DFT results

## α-quartz SiO2(10-10) with 7.6 vicinal silanols per nm², band of the Si-O stretch of OH bonded to Si (one mode per cell) at the reacting site before the step O-H* + SiMe3(NMe2) → O-SiMe3* + HNMe2, lateral cell size 1.3 nm²
r2SCAN+rVV10 results
remark: such values missed their lab check in r2SCAN+rVV10; less sure, as it couples to atoms that were held
harmonic frequency ω: 908 cm⁻¹
harmonic frequency with H replaced by D: 904 cm⁻¹